First-principles data

1. GSFE-curve midpoint (u/b = 0.5, b = 1/6[11-2]) on (111) in random fcc Cu0.917Zn0.083, segregation not included: RPBE on r2SCAN geometries (remark: not checked against measurements) generalized stacking-fault energy γ_GSF 142 mJ/m²
2. midpoint of 1/3[1-100] slip on (0001) in random hcp Ru0.917Pt0.083, segregation not included: RPBE on r2SCAN geometries (remark: not checked against measurements) generalized stacking-fault energy γ_GSF 793 mJ/m²
3. the midpoint of the slip by 1/6[11-2] on (111) in a random fcc Ir0.25Rh0.75 alloy, without segregation: RPBE on r2SCAN geometries (remark: not checked against measurements) generalized stacking-fault energy γ_GSF 484 mJ/m²
4. GSFE-curve midpoint (u/b = 0.5, b = 1/6[11-2]) on (111) in random fcc Ir0.75Pt0.25, segregation not included: RPBE on r2SCAN geometries (remark: not checked against measurements) generalized stacking-fault energy γ_GSF 480 mJ/m²